First-principles data

- SiO2(101) (α-cristobalite, single SiOH: 4.9 nm⁻²), C atom (in C16H36MgN4; bonded to H, N and 2 C; one of 4 alike) of reacted bis(N,N'-diisopropylacetamidinato)magnesium (turned into C16H36MgN4 (with H2 from the slab, on O)), 0.61 nm⁻² coverage: r2SCAN ΔSCF on r2SCAN+rVV10 geometries (remark: not checked against measurements; other products may be lower) core-level C 1s binding-energy shift (relative to C bonded to H, N and 2 C in gaseous Mg(iPr-amd)2) 1.02 eV, initial-state part of the C 1s shift (relative to C bonded to H, N and 2 C in gaseous Mg(iPr-amd)2) 1.59 eV, final-state (screening) part of the C 1s shift (relative to C bonded to H, N and 2 C in gaseous Mg(iPr-amd)2) -0.57 eV
- Pd5TlAs (space group P4/mmm), r2SCAN structure: r2SCAN with spin–orbit coupling + Boltzmann transport with a constant mean free path (remark: the same calculation in r2SCAN missed its lab check) nH(295 K) from the magnitude of the mean Hall coefficient 2.74 ×10²² cm⁻³, Hall-effect mobility at 295 K per nm of carrier mean free path 0.672 cm² V⁻¹ s⁻¹
- free pair of neutral calcium and zirconium atoms, for the lowest-energy unrestricted determinant found: scalar-relativistic r2SCAN expectation value of S² at a separation of 0.25 Å 2.01, expectation value of S² at a separation of 0.3 Å 6.20, expectation value of S² at a separation of 0.35 Å 2.03, expectation value of S² at a separation of 0.4 Å 2.09, expectation value of S² at a separation of 0.45 Å 2.08, expectation value of S² at a separation of 0.5 Å 2.07
- baddeleyite (zirconium oxide), Mo_{Zr}, M_tot = 2 μ_B at q = 0, M_tot = 3 μ_B at q = -1: DFT (r2SCAN) (remark: the host also self-traps holes; such values missed their lab check) luminescence band width at 0 K for capture of a hole by the defect with charge -1 0.50 eV
- free pair of neutral helium and molybdenum atoms, collision: head-on, energy: CM frame, electronic state: lowest found: scalar-relativistic ωB97M-V (remark: not checked against measurements) turning-point distance for a collision energy of 1 eV 1.825 Å, turning-point distance for a collision energy of 3 eV 1.469 Å, turning-point distance for a collision energy of 10 eV 1.159 Å, turning-point distance for a collision energy of 30 eV 0.900 Å, turning-point distance for a collision energy of 100 eV 0.637 Å, turning-point distance for a collision energy of 300 eV 0.443 Å
- gaseous IrCp(PH3), name: (cyclopentadienyl)(phosphine)iridium: ωB97X-D3(BJ) shortest Ir–C bond length (central atom to ligand) 2.223 Å, longest Ir–C distance from the central atom to a ligand 2.280 Å, iridium–phosphorus distance 2.215 Å, θ(Cp-Ir-P) 140 deg
- polar orthorhombic HfO2 (space group 29) with cation-site Sr at 3.12% and compensating O vacancies on 1.56% of the O sublattice, (001) film with εxx = εyy = +1% in the film plane, one Hf31SrO63 SQS supercell, all polar units switched together via the tetragonal phase: r2SCAN+rVV10 (remark: this method missed its lab check; the tetragonal structure is no minimum here, so the path may pass by others; real films switch at far lower fields) intrinsic coercive field from the maximum slope of the switching path, forward 15.2 MV/cm, intrinsic switching field from the maximum slope of the energy path, backward 11.1 MV/cm
- V(NEtMe)4 adsorbed on hydroxylated α-Al2O3(0001), with 15.3 bridging OH per nm², coverage 0.73 per nm², intact: r2SCAN+rVV10 net Bader charge of the adsorbate 0.00 e, ΔE_vac on adsorption 0.02 eV, unsigned net spin moment of the adsorbate by Hirshfeld population analysis 1.03 μB
- uncovered Cu(100) surface, etch step CF4(g) → CF3 (on 1 Cu) + F (on 2 Cu) (CF4 breaking its C-F bond), 1.01 nm^2 surface supercell: rev-vdW-DF2//r2SCAN+rVV10 (remark: not checked against measurements) pre-reaction adsorption energy, negative for a bound state -0.11 eV, reaction energy from the separated reactants to the product -0.11 eV
- Ru(0001) with no preadsorbed species, band of the antisymmetric N-H stretch of NH2 bonded to N and Ru (one mode per cell) at the reacting site after the step N2H4 → NHNH2* + H* (N2H4 dissociates at a bond to H), supercell cross-section 1.0 nm²: DFT-PBEsol (remark: not checked against measurements; the product may have lower forms) integrated IR absorption intensity per cell, polarised along the surface normal 0.0 km/mol
- amorphous InGaZnO4 (cooled at 270 K/ps), O atom (bonded to 2 Ga and 1 Zn; 2.97 Å from the defect) at an O vacancy holding two H (charge +2; as one H on metal and a hydroxyl; the missing O was bonded to 2 In and 2 Ga; nearest metals Ga at 1.8 Å, In at 2.0 Å, Ga at 2.4 Å, In at 2.6 Å and In at 3.7 Å): DFT (r2SCAN) (remark: not checked against measurements; a learned potential made the glass; without the cell's charged background, about 0.2 eV higher per unit of positive charge; with the core hole its sign may differ) initial-state O 1s core-level binding energy shift relative to the O average in the defect-free film 0.62 eV, defect-induced initial-state shift in the O 1s binding energy of the same atom 0.05 eV
- gaseous Nb(O)H, name: hydridooxoniobium: binary-encounter-Bethe (BEB) theory on Hartree-Fock orbitals with an ωB97M-V threshold (remark: not checked against measurements; Hartree-Fock's electronic state may differ from DFT's) total EI cross section (8 eV) 0.0533 Å², total EI cross section (10 eV) 0.349 Å², total EI cross section (12 eV) 0.796 Å², total EI cross section (15 eV) 1.82 Å², total EI cross section (20 eV) 3.48 Å², total EI cross section (30 eV) 5.37 Å²
- SiH2OC(CH3)(CHC(CH3)(O))(ads) → SiHOC(CH3)(CHC(CH3)(O))(ads) + H(ads) on Mo(110): rev-vdW-DF2 (remark: this method missed its lab check) intrinsic activation energy of the surface step, from the adsorbed reactant 0.09 eV
- aqueous cleavage of the Si-O bond of Si(CH3)-O at a corner of the cage Si4O6, whose other corners bear H (a cluster model of a low-k organosilicate) by HF2⁻, microsolvated by 3 extra waters, 1 mol/L etchant, associative route: B3LYP-D4/C-PCM (remark: this method missed its lab check) ΔG(lower → upper point) at T = 25 °C using the barrier-determining pair from ωB97M-V 47.4 kJ/mol
- the gas-phase dissociative ionization e⁻ + TiCl3(NEt2) → TiCl3⁺ + NEt2 + 2 e⁻: r2SCAN-D4//ωB97X-D3(BJ) (remark: not checked against measurements) thermochemical onset at 0 K 11.85 eV
- amorphous In-Ga-Zn oxide (In:Ga:Zn = 1:4:1), In atom (with a share of the trapped electrons; neighbours O at 2.08, 2.16, 2.35 and 2.42 Å; nearest metal Ga at 2.67 Å; 1.68 Å from the defect) at an O vacancy (charge 0; the missing O was bonded to 1 In and 1 Ga; nearest metals Ga at 1.6 Å, In at 1.7 Å, Ga at 2.8 Å, Zn at 3.0 Å and Ga at 3.7 Å): LAK on r2SCAN geometries (remark: such values missed their lab check, which had only other elements; a learned potential made the glass) C_Q (e²qQ/h) of ¹¹⁵In -377 MHz, quadrupole asymmetry parameter η 0.61
- the reaction ring-C6* → chain-C6* on Si-terminated Mo3Si(110), chain-C6: a chain of bare carbon atoms, ring-C6: a ring of bare carbon atoms: harmonic transition-state theory on RPBE//rev-vdW-DF2 log₁₀ of the forward rate constant kf (s⁻¹) at 200 °C 6.6, log₁₀ of the forward rate constant kf (s⁻¹) at 300 °C 7.8, log₁₀ of the forward rate constant kf (s⁻¹) at 400 °C 8.7, common logarithm of the rate constant of the back reaction in s⁻¹ at 300 °C 1.3
- polar orthorhombic Hf0.5Zr0.5O2 (space group 29) with cation-site Fe at 18.8% and compensating O vacancies on 4.69% of the O sublattice, zero stress, one Hf13Zr13Fe6O61 special quasirandom structure (SQS): r2SCAN+rVV10 effective coordination of O atoms 3.3, average first-shell bond length of O 2.104 Å
- interstitial H in amorphous In-Zn oxide (In:Zn = 2:1), 168-atom sample no. 1: DFT (r2SCAN) (remark: a learned potential made the glass; not checked against measurements; the RPA puts such levels lower in energy) (+1/-1) CTL below the CBM (minimum-energy site for each charge, hydridic H only at -1) -1.37 eV, defect level +1/-1 below EC (positive = below the CBM), with each charge state at its minimum-energy site -0.73 eV
- single Mo-for-Nb substitution 3.3 Å under the terminating Si plane of NbSi2(10-12): BEEF-vdW on rescaled rev-vdW-DF2 geometries (remark: the same calculation in rev-vdW-DF2 missed its lab check on pure metals) substitution energy E_sub (Mo on the Nb site, elemental solid reference states) 0.27 eV, seg. energy (ref. like site at depth 4.1 Å, negative favors this site) -0.03 eV
- polar orthorhombic Hf0.5Zr0.5O2 (space group 29) with cation-site Al at 6.25% and compensating O vacancies on 1.56% of the O sublattice, (111) film with εxx = εyy = -1% in the film plane, one Hf15Zr15Al2O63 SQS supercell, all polar units switched together via the tetragonal phase: HSE06 on r2SCAN+rVV10 geometries (remark: the tetragonal structure is distorted) computed energy band gap (at the transition state) 5.12 eV
- the reaction CH3I* → CH3* + I* on Co/Si-terminated CoSi(100): optB88-vdW//rev-vdW-DF2 (remark: not checked against measurements) reaction energy relative to isolated adsorbed species, without coadsorbate interactions -1.02 eV
- non-crystalline In-Ga oxide of metal composition In:Ga = 1:1, O atom (bonded to 2 In and 1 Ga; 3.74 Å from the defect) at interstitial H (charge -1; as H on metal; nearest metals Ga at 1.7 Å, In at 2.0 Å, Ga at 3.3 Å, In at 3.3 Å and In at 3.4 Å): DFT (r2SCAN) (remark: not checked against measurements; a learned potential made the glass; usually not the lowest form at this charge; without the cell's charged background, about 0.2 eV higher per unit of positive charge; with the core hole its sign may differ) initial-state O 1s core-level binding energy shift relative to the O average in the defect-free film -0.51 eV, defect-induced initial-state shift in the O 1s binding energy of the same atom -0.10 eV
- Pca21-phase Hf0.5Zr0.5O2 with germanium on 3.12% of its cation sites and charge-uncompensated vacancies on 1.56% of its O sites, zero pressure, single Zr16Hf15GeO63 SQS realization, uniform (no nucleation or domain walls) switching through the tetragonal phase: HSE06 on r2SCAN+rVV10 geometries computed energy band gap (at the transition state) 3.98 eV
- β-silicon nitride, In_{Si}, charge state -3, off-site In (interstitial–vacancy-like), free-carrier scattering neglected, defect concentration 1×10²⁰ cm⁻³, directionally averaged: PBEsol (partly with r2SCAN force constants) + T-matrix and Boltzmann transport (remark: the same calculation in r2SCAN missed its lab check on dopants that give free carriers; the defect's scattering is probably a little low; this method makes the pure crystal's conductivity far too high; a defect's relative effect may be much too large) relative lowering of the 300 K lattice thermal conductivity 69 %
- gaseous Fe(CO)3(NH3)⁺, quartet, cation of: amminetricarbonyliron: ωB97X-D3(BJ) (remark: a ground state's spin is unsure) net atomic charge of iron in the Hirshfeld scheme 0.20 e, q_Hirshfeld per CO ligand 0.15 e, Hirshfeld ligand charge q(NH₃) 0.34 e, unpaired spin population on iron from Hirshfeld analysis 2.78, Hirshfeld spin per CO 0.05, NH3 Hirshfeld spin population 0.06
- wurtzite zinc(II) oxide, Au_{Zn}, charge 0, spin 1/2, about Cs symmetry, nucleus: O with 4 Zn at 1.98 Å, 3.23 Å from the atom with the most spin: DD-PBE0 on HSE06 geometries (remark: rough, as it's sensitive to the k-mesh) isotropic ¹⁷O HFCC -5.91 MHz, ¹⁷O axial hyperfine parameter b with A∥ = a + 2b -1.36 MHz
- Ti substituting for Al at the metastable form of the coincidence interface of RuAl(110) with O-terminated α-quartz SiO2(0001), substituting at the most open Al lattice site, areal density one solute per 1.26 nm², 10:6 cell matching, rotation angle 0°, SiO2 in-plane strains of 1.1% and -1%: DFT (r2SCAN) (remark: not checked against measurements; an idealized interface, with no sites tried inside the SiO2; the partner has distorted; the clean interface may be only metastable; may not be fully relaxed; the host has moments that may be an artifact; the interface was relaxed in a higher electronic state) solute segregation energy, referenced to a substitutional site in bulk RuAl (negative values favour segregation) 0.36 eV
- free pair of neutral sodium and xenon atoms, lowest electronic state found, classical scattering, repulsive part of the potential, vs. center-of-mass energy: scalar-relativistic Hartree-Fock (remark: not checked against measurements; the basis may hold a barely bound electron too tightly) σm at 3000 eV 0.528 Å²
- gaseous Rh(NMe2)2⁻, singlet, anion of: bis(dimethylamido)rhodium: ωB97X-D3(BJ) (remark: a ground state's spin is unsure) center-to-ligand Rh-N separation 1.942 Å, N–Rh–N interatomic angle 180 deg
- non-crystalline Ga-Zn oxide of metal composition Ga:Zn = 1:2, O atom (bonded to 1 Ga and 3 Zn at 1.87 to 2.18 Å), no defects, quench #1: r2SCAN with semicore states (remark: such values missed their lab check; a learned potential made the glass) nuclear quadrupole coupling constant C_Q of ¹⁷O 1.64 MHz
- monoclinic HfO2 (space group P21/c), interstitial Rh, net spin 1 μB at charge +2 and 0 μB at charge +1: DD-r2SCAN (remark: such values missed their lab check) vertical PL energy, conduction band electron captured by the defect at q = +2 2.84 eV, vertical defect-to-conduction-band transition energy, initial charge +1 4.78 eV